Calculated properties

chalcopyrite BeSiN2 (I-42d), at 600 K / DFT-r2SCAN / cubic anharmonicity of the forces at classical thermal amplitudes as a percentage of the harmonic term: 15 / four-phonon scattering as a percentage of all scattering of heat-carrying phonons: 7 / off-diagonal contribution to lattice thermal conductivity in percent: 1
PbCdO3 (Pnma), electrons / HSE06 + SOC / (PF/τ)_max (300 K): 1.5 ×10¹⁰ W/(m K² s) / (PF/τ)_max (600 K): 4.3 ×10¹⁰ W/(m K² s) / (PF/τ)_max (900 K): 7.7 ×10¹⁰ W/(m K² s)
strontium niobium oxynitride (Ima2, No. 46) / DFT-r2SCAN / powder d_eff: 10.6 pm/V / largest nonlinear optical coefficient d with fundamental and second harmonic polarised in the same direction: 17.4 pm/V / Miller's delta: 0.028 pm/V
LaCuMgSe3 (P21/m, No. 11) / DFT-r2SCAN / maximum phonon frequency: 271 cm⁻¹ / highest zone-center longitudinal optical phonon frequency: 271 cm⁻¹ / ⟨ω_ph⟩: 138 cm⁻¹ / θ_D (from mean phonon frequency): 264 K / maximum phonon gap width Δω_max: 0 cm⁻¹ / vibrational zero-point energy: 25.6 meV/atom
ordered In0.5Ga0.5N (I-42d, No. 122) / DFT-r2SCAN / orientation-averaged linear expansion coefficient α(300 K): 3.9 10⁻⁶/K / linear thermal expansivity α averaged over the range 300–1000 K: 5.4 10⁻⁶/K / α_L (full QHA, 300 K): 4.0 10⁻⁶/K / mode-averaged Grüneisen parameter ⟨γ⟩ at T = 300 K: 0.83 / thermal pressure coefficient γ_V at 300 K: 1.9 MPa/K / zero-point lattice expansion ΔV/V: 0.64 % of volume
La3Si2O7Cl3 (P21, No. 4) / DFT-r2SCAN / ε_s: 13.7
Y6UO12 (R-3, No. 148), electron carriers / r2SCAN + SOC (remark: The electrons are so heavy that they may hop rather than move in bands, which the calculation assumes) / (PF/τ)_max (300 K): 0.42 ×10¹⁰ W/(m K² s) / (PF/τ)_max (600 K): 0.22 ×10¹⁰ W/(m K² s) / (PF/τ)_max (900 K): 0.15 ×10¹⁰ W/(m K² s)
wurtz-stannite Li2CdSnS4 / DFT-r2SCAN (remark: signs depend on the cell's orientation) / r33^ion: 0.12 pm/V / r23^ion: -0.48 pm/V / r51^ion: -0.46 pm/V / r42^ion: 0.15 pm/V / r13^ion: 0.05 pm/V